DFT results

RPBE//rev-vdW-DF2 predicts that Cl transfer to the surface (MoO2Cl2* → MoO2Cl* + Cl*) on the Si-terminated (112) slab of tetragonal MoSi2 with a preadsorbed H layer of 7.3 atoms nm⁻² (simulation cell of 1.24 nm² in the surface plane) (remark: the surface itself rearranges; the layer rearranges into a higher form than its reference, and a lower one may exist) has an energy of the transition state relative to the gas-phase reactant of -0.84 eV and an energy of the transition state less that on the clean surface, both relative to the gas of 0.36 eV. optB88-vdW//rev-vdW-DF2 gives HCl* dissociation into Cl* and H* on C-covered Mo(110) (5.3 C atoms nm⁻²) (simulation cell of 1.12 nm² in the surface plane) (remark: the same calculation in rev-vdW-DF2 missed its lab check on clean surfaces' barriers; the layer has a lower arrangement that the search missed; any barrier to entering the layer is left out; the saddle is mainly another motion than the bond's breaking) an energy of the transition state relative to the gas-phase reactant of -0.35 eV. r²SCAN+rVV10//rev-vdW-DF2 gives HCOOH* dissociation to CHOH* and O* on the Ru(0001) surface with 1.9 preadsorbed EtCp ligands per nm² (simulation cell of 1.59 nm² in the surface plane) (remark: the same calculation in rev-vdW-DF2 missed its lab check on clean surfaces' barriers; any barrier to entering the layer is left out) an energy of the transition state relative to the gas-phase reactant of -0.21 eV. r²SCAN+rVV10//rev-vdW-DF2 gives the reaction CpH* → (Cp)* + H* on Rh(111) precovered with 7.9 CO per nm² (simulation cell of 1.01 nm² in the surface plane) (remark: the same calculation in rev-vdW-DF2 missed its lab check on clean surfaces' barriers; any barrier to entering the layer is left out; the slab's lower magnetic state isn't used) an energy of the transition state relative to the gas-phase reactant of -2.18 eV. rev-vdW-DF2 gives cyclo[CH(SiH3)CHCHCHCH]* → C5H5* + SiH3* on the Si-terminated (011) surface of MnP-type RhSi (b < a < c) (remark: this method missed its lab check; it probably has a faster way to split; only an estimate, as no saddle converged) an energy of the transition state relative to the gas-phase reactant of -1.46 eV. rev-vdW-DF2 predicts that the surface reaction AlH(CH3)2(a) → AlH(CH3)(a) + CH3(a) on Al-terminated θ-CuAl2(001) prefunctionalized with 2.2 acac groups/nm² (1.83 nm² cell, acac: acetylacetonate) (remark: this method missed its lab check on clean surfaces' barriers; the layer has a lower arrangement that the search missed; the surface itself rearranges; counts from the reactant's rearranged layer) has an energy of the transition state relative to the gas-phase reactant of -1.39 eV. RPBE//rev-vdW-DF2 predicts that the dissociation of adsorbed Al(CH2CHCH2)I2 into adsorbed Al(CH2CHCH2)I and I on the Al/Ni-terminated NiAl(110) surface has an energy of the transition state relative to the gas-phase reactant of -0.67 eV. RPBE//rev-vdW-DF2 predicts that the reaction Ir(acac)(CO)2* → Ir(CH3C(O)CC(CH3)O)(CO)2* + H* on Ir(111) precovered with 7.4 O per nm² (1.61 nm² cell, acac: acetylacetonate) has an energy of the transition state relative to the gas-phase reactant of 2.64 eV and an energy of the transition state less that on the clean surface, both relative to the gas of 2.07 eV. optB88-vdW//rev-vdW-DF2 gives I loss from SiI2* to give SiI* and I* on the Si-terminated (111) facet of C54-type TiSi2 already carrying 17.6 Si adatoms per nm² (simulation cell of 1.36 nm² in the surface plane) (remark: the same calculation in rev-vdW-DF2 missed its lab check on clean surfaces' barriers; the layer has a lower arrangement that the search missed; the surface itself rearranges; the layer rearranges into a lower form than its reference; the search may have missed a lower arrangement of the layer) an energy of the transition state relative to the gas-phase reactant of -2.68 eV.